| Crystal | Space group | System | Theory | Remark | Result |
|---|---|---|---|---|---|
| SrPb4Se2S3 | Immm | - | PBEsol | doubtful | total (electronic + ionic) dielectric constant 94.9 |
| TiTaWRh | F-43m | - | PBEsol | - | E$_{form}$ -0.37 eV/atom |
| Mg$_6$S$_2$Te$_3$Se | P1 | - | PBEsol | doubtful | hole conductivity effective mass (directional harmonic mean) 0.665 m_0 |
| Cd2Ge2AsP3 | C2 | -2% uniaxial strain along [100] | PBEsol | - | cell volume per atom 22.6 Å3/atom |